First-principles data

compound & system & functional & remark & stable charge with the Fermi level at the VBM of Al0.25Ga0.75N [e] & stable charge with the Fermi level at the CBM of Al0.25Ga0.75N [e] \\
\hline
Al vacancy near the SiO$_2$/Al$_{0.25}$Ga$_{0.75}$N interface, polar faces of Al$_{0.25}$Ga$_{0.75}$N & 0.6 Å into the Al0.25Ga0.75N from interface 1, the metal face, (0001), of Al0.25Ga0.75N against SiO2, at a site bonded to 3 N + 1 O & TASK & one site in one model; shallow levels aren't counted; the defect moves or rebonds away from this site; includes a wider rearrangement of the stack & 3 & -3 \\